Calculated properties

crystal  symmetry  system  functional  remark  ω$_{max}$(Γ) [cm-1]
ordered Hf$_{0.5}$Ti$_{0.5}$N  Pmmn, no. 59  -2% (001) biaxial strain  PET-MAD-S 1.6 (machine-learned potential)  without LO-TO splitting  589